Computed values

When ZrO2:Al,Si (antipolar Pbca, Al = 12.5% of cations, Si = 6.25% of cations, compensating V_O = 3.12% of O sites) (fully relaxed, single Zr26Al4Si2O62 SQS) is calculated with r2SCAN+rVV10 (remark: not checked against measurements), the shortest pseudocubic lattice parameter is 4.995 Å, the intermediate-length cell edge in the pseudocubic setting is 5.049 Å and the longest cell edge in the pseudocubic setting is 5.145 Å. We ran PBEsol on ZrO2:Ti (12.5 cat%) in the monoclinic P21/c phase (-2% biaxial strain relative to the polar phase's (111) plane, lowest-energy orientation for this phase, one Zr28Ti4O64 SQS cell) (remark: not checked against measurements; the monoclinic phase is strongly distorted) and found that its shortest pseudocubic lattice parameter is 5.027 Å, its intermediate-length cell edge in the pseudocubic setting is 5.124 Å and its longest cell edge in the pseudocubic setting is 5.336 Å. We ran r2SCAN on dysprosium-doped o-HfO2 (Pbcn), dopant content 6.25% of cation sites, compensating oxygen-vacancy content 1.56% of oxygen sites (fully relaxed, single Hf30Dy2O63 SQS) (remark: not checked against measurements) and found that its shortest pseudocubic lattice parameter is 4.947 Å, its intermediate-length cell edge in the pseudocubic setting is 5.232 Å and its longest cell edge in the pseudocubic setting is 5.712 Å. We ran LDA on Dy-doped monoclinic Hf0.5Zr0.5O2 (P21/c) with Dy on 6.25% of cation sites and charge-compensating vacancies on 1.56% of O sites (fully relaxed, single Hf15Zr15Dy2O63 SQS) (remark: not checked against measurements) and found that its shortest pseudocubic lattice parameter is 5.103 Å, its intermediate-length cell edge in the pseudocubic setting is 5.166 Å and its longest cell edge in the pseudocubic setting is 5.257 Å. When the tetragonal (P42/nmc) phase of HfO2 doped with Al on 6.25% of cation sites, with 1.56% of the O sites vacant for charge compensation (+3% biaxial strain relative to the polar phase's (001) plane, lowest-energy orientation for this phase, one Hf30Al2O63 SQS cell) is calculated with LDA (remark: not checked against measurements; the tetragonal cell is distorted, and is tetragonal only on average), the shortest pseudocubic lattice parameter is 4.941 Å, the intermediate-length cell edge in the pseudocubic setting is 5.107 Å and the longest cell edge in the pseudocubic setting is 5.322 Å. We ran r2SCAN+rVV10 on antipolar orthorhombic (Pbca) HfO2 with Mg on 3.12% of the cation sites and compensating vacancies on 1.56% of the O sites (clamped to the polar phase's (111) plane at +3% biaxial strain, in its own lowest orientation, one quasi-random Hf31MgO63 cell) (remark: not checked against measurements) and found that its shortest pseudocubic lattice parameter is 5.073 Å, its intermediate-length cell edge in the pseudocubic setting is 5.109 Å and its longest cell edge in the pseudocubic setting is 5.290 Å. We ran PBEsol on monoclinic (P21/c) Hf0.5Zr0.5O2 with La on 12.5% of the cation sites and compensating vacancies on 3.12% of the O sites (clamped to the polar phase's (001) plane at +2% biaxial strain, in its own lowest orientation, one quasi-random Hf14Zr14La4O62 cell) (remark: not checked against measurements) and found that its shortest pseudocubic lattice parameter is 5.199 Å, its intermediate-length cell edge in the pseudocubic setting is 5.208 Å and its longest cell edge in the pseudocubic setting is 5.384 Å. We ran PBEsol on monoclinic P21/c HfO2 co-doped with Y (6.25%) and Ta (6.25%) on the cation sublattice (0% biaxial strain relative to the polar phase's (001) plane, lowest-energy orientation for this phase, one Hf28Y2Ta2O64 SQS cell) (remark: not checked against measurements) and found that its shortest pseudocubic lattice parameter is 5.029 Å, its intermediate-length cell edge in the pseudocubic setting is 5.235 Å and its longest cell edge in the pseudocubic setting is 5.268 Å.